Computed values

[r2SCAN meta-GGA] Nb3SiN [No. 63]: mass per unit volume = 7.56 g/cm3, energy relative to competing phases = 29 meV per atom, cohesive energy = 6.68 eV/atom, D(E_F) = 0.36 per eV per atom
[optB86b-vdW] ZrSnTe4 [No. 36]: mass per unit volume = 6.32 g/cm3, energy relative to competing phases = 35 meV per atom
[r2SCAN meta-GGA] Mn2FeAl3 [No. 12]: mass per unit volume = 5.03 g/cm3, energy relative to competing phases = 7 meV per atom, cohesive energy = 3.95 eV/atom, D(E_F) = 0.57 per eV per atom
[r2SCAN meta-GGA] dolomite calcium magnesium carbonate: mass per unit volume = 2.88 g/cm3, energy relative to competing phases = -6 meV per atom, cohesive energy = 5.93 eV/atom [experimental value: density = 2.85 g/cm³ (dolomite)]